Computed values

- atomic Cl adlayer on Si-terminated HfSi(210) (b < c < a), simulation cell of 1.07 nm² in the surface plane: optB88-vdW//rev-vdW-DF2 (remark: not checked against measurements; at best metastable in rev-vdW-DF2; may be far too high, as forms that rebuild the surface were set aside) average formation energy per adsorbate with respect to Cl2 gas, 13.1 adsorbates/nm² -1.44 eV
- organosilicate glass (SiCOH) with one methyl group to three Si (modelled as Si30C10O55H30), reaction Si-O + HCl → Si-Cl + H-O of one molecule with one Si-O bond, at one 1.65 Å bond picked for a low transition state, with the attacked Si bonded to 3 O and 1 C, and the leaving O to 2 Si at an angle of 122° to the bond: transition-state theory on r2SCAN+rVV10 (remark: not checked against measurements; the glass is a bond-switching model; rough, as the saddle's unstable mode wasn't resolved; no tunnelling or back reaction) log10(A/s⁻¹) at 25 °C (ZPE term included in A) 10.5, log10 of the reaction rate constant k in s⁻¹ at 400 °C, starting from the molecular precursor state beside the bond 1.9, log10 of the reaction rate per bond in s⁻¹ at 400 °C, in equilibrium with the gas at 1 bar -1.7, log10(A/s⁻¹) at 400 °C (ZPE term included in A) 11.0, log10 of the reaction rate constant k in s⁻¹ at 900 °C, starting from the molecular precursor state beside the bond 5.9, log10 of the reaction rate per bond in s⁻¹ at 900 °C, in equilibrium with the gas at 1 bar 1.3